Simulation summary

Formula & Symmetry & Method & Result \\
\hline
Fe5Rh6Pt & No. 65 & DFT (r2SCAN) & unscreened plasma frequency 4.44 eV; Fermi velocity vF (rms) 4.45 ×10⁵ m/s; bulk resistivity × electron mean free path 15.1 ×10⁻¹⁶ Ω m²; minimum plasma frequency 4.40 eV; max. plasma freq. 4.50 eV; best-axis ρλ 14.1 ×10⁻¹⁶ Ω m² \\
Fe2AlO4 & No. 91 & r²SCAN+U shifted to the HSE06 gap & RI at 589 nm (polarization ⊥ c) 2.12; refractive index along the c axis at 589 nm 2.13 \\
SrMg5Ga2 & Immm & DFT (r2SCAN) & perceptual lightness L* 84; a* value 1; color parameter b* -2; CIELAB chroma C* 3 \\
SrCoC & No. 14 & DFT (r2SCAN) & absolute value of eQV_zz/h at the cobalt nucleus 45.2 MHz; highest-frequency Co NQR line 8.80 MHz; electric field gradient Vzz at C 3.16 ×10²¹ V/m²; asymmetry parameter η of the C EFG tensor 0.65 \\
LiClF & P-1 & r²SCAN+rVV10 & hole density-of-states effective mass 16 mₑ; effective density of states in the valence band at 300 K 1.5e+21 cm^-3; VB1–VB2 splitting 0.10 eV \\
Sc3Hf4NbN8 & No. 166 & DFT (r2SCAN) & mean Bader basin volume V_Bader of Sc 8.8 Å^3; mean Bader basin volume V_Bader of Hf 10.7 Å^3; mean Bader basin volume V_Bader of Nb 12.6 Å^3; mean Bader basin volume V_Bader of N 12.5 Å^3 \\
Ti6CoSe2 & No. 189 & DFT (r2SCAN) & volume per atom 15 A^3/atom \\
SrPdGa & No. 194 & DFT (r2SCAN) & mean Bader basin volume V_Bader of Sr 20.0 Å^3; mean Bader basin volume V_Bader of Pd 30.2 Å^3; mean Bader basin volume V_Bader of Ga 23.5 Å^3 \\
Sr3Cu2Sn4 & No. 12 & DFT (r2SCAN) & perceptual lightness L* 73; a* value -2; color parameter b* 5; CIELAB chroma C* 6 \\
Ba2Ag3Zn4In & P-4m2 & DFT (r2SCAN) & resistivity × MFP, worst axis 30.7 ×10⁻¹⁶ Ω m² \\
TlPbTeI & No. 160 & r²SCAN+rVV10 & electric field gradient Vzz at Tl -5.05 ×10²¹ V/m²; asymmetry parameter η of the Tl EFG tensor 0.00; electric field gradient Vzz at Pb 3.07 ×10²¹ V/m²; asymmetry parameter η of the Pb EFG tensor 0.00; electric field gradient Vzz at Te -5.22 ×10²¹ V/m²; asymmetry parameter η of the Te EFG tensor 0.00 \\
BaIn2Se2S2 & Cccm & r²SCAN + SOC & bandgap (r2SCAN, SOC included) 2.49 eV \\